Crystal & System & Method & Remark & Result \\
\hline
hydroxylated m-ZrO$_2$($\bar{1}$11), bridging OH coverage 4.5 nm⁻² & reaction O-H* + Hf(NO3)4 → O-Hf(NO3)3* + HNO3, cell footprint 1.33 nm², gas pressure set to 10 Pa & transition-state theory on HSE06-D3(BJ)//r2SCAN+rVV10 & r2SCAN+rVV10 missed its lab check on sticking probabilities; a higher saddle may lie on the way; a lower path may exist; the saddle may be that of another motion & log10 of the reverse rate constant in s⁻¹ (250 °C) 11.9; log10 of the reaction probability per collision (250 °C) 0.0 \\
a-SiO$_2$ (4.1 OH/nm²) & reaction O-H* + Al(iBu)3 → O-Al(iBu)2* + isobutane (Al(iBu)3 = triisobutylaluminium), cell footprint 1.45 nm², gas pressure set to 10 Pa & transition-state theory on HSE06-D3(BJ)//r2SCAN+rVV10 & r2SCAN+rVV10 missed its lab check on sticking probabilities; one patch of a glass that a learned potential made; the reference surface relaxed to a lower form; the slab has a lower form & log10 of the reverse rate constant in s⁻¹ (250 °C) -5.6; log10 of the reaction probability per collision (250 °C) 0.0 \\
bare Mo(110) & reaction MoCl5 → MoCl4* + Cl* at a full inhibitor layer of imidazole (bound by imidazole → C3H3N2* + ½ H2; 5.9 per nm²), 1.54 nm² cell, gas at 10 Pa & transition-state theory on r2SCAN+rVV10 & not checked against measurements; each molecule is taken to wait as the bound ion; with estimated vibrations & log10 of the reverse rate constant in s⁻¹ (400 °C) 1.5 \\
bare Ru(0001) surface & reaction Ru(tmm)(CO)3 → C7H5O3Ru* + H* (by C-H scission; Ru(tmm)(CO)3 = tricarbonyl(trimethylenemethane)ruthenium) at a full inhibitor layer of methanethiol (bound by MeSH → CH3S* + ½ H2; 6.3 per nm²), less one molecule per cell,, cell footprint 1.57 nm², gas pressure set to 10 Pa & transition-state theory on rev-vdW-DF2//r2SCAN+rVV10 & not checked against measurements; an unconfirmed saddle; other bonds change too; the inhibitors move aside, over an unknown barrier; with estimated vibrations & log10 of the reverse rate constant in s⁻¹ (250 °C) 6.9 \\
bare TiN(100) & reaction [CH3O]* + Mo(NtBu)2(NMe2)2 → NMe2* + [CH3O]Mo(NtBu)2(NMe2) (Mo(NtBu)2(NMe2)2 = bis(tert-butylimido)bis(dimethylamido)molybdenum) at a full inhibitor layer of trimethoxy(propyl)silane (bound by Si(nPr)(OMe)3 → SiC5H13O2* + CH3O*; 1.7 per nm²), 1.78 nm² cell, gas at 10 Pa & transition-state theory on r2SCAN+rVV10 & not checked against measurements; a higher saddle may lie on the way; an unconfirmed saddle; with estimated vibrations & log10 of the reverse rate constant in s⁻¹ (250 °C) 4.7; log10 of the reaction probability per collision (250 °C) -22.1 \\
bare W(110) & reaction Hf(MeCp)2Me(OMe) → C14H19HfO* + H* (by C-H scission; Hf(MeCp)2Me(OMe) = methoxo(methyl)bis(methylcyclopentadienyl)hafnium), 1.13 nm² cell, gas at 10 Pa & transition-state theory on rev-vdW-DF2//r2SCAN+rVV10 & this method missed its lab check on sticking probabilities; crowded by its periodic images; with estimated vibrations & log10 of the reverse rate constant in s⁻¹ (250 °C) 4.1; log10 of the reaction probability per collision (250 °C) 0.0 \\
bare Cu(111) surface & reaction HfCp(NMe2)3 → C11H22HfN3* + H* (by C-H scission; HfCp(NMe2)3 = (cyclopentadienyl)tris(dimethylamido)hafnium) at a full inhibitor layer of acetic acid (bound by AcOH → C2H3O2* + ½ H2; 6.7 per nm²), less one molecule per cell,, cell footprint 1.48 nm², gas pressure set to 10 Pa & transition-state theory on r2SCAN+rVV10 & not checked against measurements; a product has no bond to the surface, and might desorb; an unconfirmed saddle; with estimated vibrations & log10 of the reverse rate constant in s⁻¹ (250 °C) 9.9 \\
a-Al$_2$O$_3$ (7.2 OH/nm²) & reaction O-H* + MoO2Cl2 → O-MoO2Cl* + HCl at a full inhibitor layer of CF3COOH (bound by CF3COOH + OH* → C2O2F3* + H2O; 3.6 per nm²), cell footprint 1.11 nm², gas pressure set to 10 Pa & transition-state theory on r2SCAN+rVV10 & not checked against measurements; an unconfirmed saddle; one patch of a glass that a learned potential made; other bonds change too; the slab has a lower form; with estimated vibrations & log10 of the reverse rate constant in s⁻¹ (400 °C) 6.4 \\
NH$_2$/NH-terminated amorphous Si$_3$N$_4$ (4.3 NH$_2$/nm², 4.3 NH/nm²) & reaction N-H* + Ru(EtCp)(dmpd) → N-Ru(EtCp)* + Hdmpd (Ru(EtCp)(dmpd) = (2,4-dimethylpentadienyl)(ethylcyclopentadienyl)ruthenium) at a full inhibitor layer of butanal (bound by butanal → C4H8O*; 0.9 per nm²), cell footprint 1.16 nm², gas pressure set to 10 Pa & transition-state theory on HSE06-D3(BJ)//r2SCAN+rVV10 & not checked against measurements; from a constrained structure, not a true saddle; its edge-sharing tetrahedra may be unusually reactive; one patch of a glass that a learned potential made; the slab has a lower form; with estimated vibrations & log10 of the reverse rate constant in s⁻¹ (250 °C) 6.2; log10 of the reaction probability per collision (250 °C) -11.1 \\
a-HfO$_2$ (6.7 OH/nm²) & reaction O-H* + Hf(MeCp)2Me2 → O-Hf(MeCp)2Me* + CH4 (Hf(MeCp)2Me2 = dimethylbis(methylcyclopentadienyl)hafnium) at a full inhibitor layer of (dimethylamino)trimethylsilane (bound by SiMe3(NMe2) + H* → SiC3H9* + C2H7N; 2.5 per nm²), less one molecule per cell,, cell footprint 1.19 nm², gas pressure set to 10 Pa & transition-state theory on ωB97M-V//r2SCAN+rVV10 & not checked against measurements; one patch of a glass that a learned potential made; other bonds change too; with estimated vibrations & log10 of the reverse rate constant in s⁻¹ (250 °C) -17.8; Arrhenius activation energy of desorption of the gaseous product (250 °C) 0.08 eV; log10 of the rate constant of desorption of the gaseous product in s⁻¹ (250 °C) 12.2 \\
AlN(0001) with θ(NH$_2$) = 0.75 and θ(NH$_3$) = 0.25 per top-layer Al atom & reaction N-H* + MoF6 → N-MoF5* + HF, cell footprint 1.00 nm², gas pressure set to 10 Pa & transition-state theory on HSE06-D3(BJ)//r2SCAN+rVV10 & r2SCAN+rVV10 missed its lab check on sticking probabilities; a lower path may exist; a proton moves first, over the path's highest saddle; other bonds change too; the polar slab has an unscreened field & log10 of the reverse rate constant in s⁻¹ (250 °C) 3.9; log10 of the reaction probability per collision (250 °C) -6.9 \\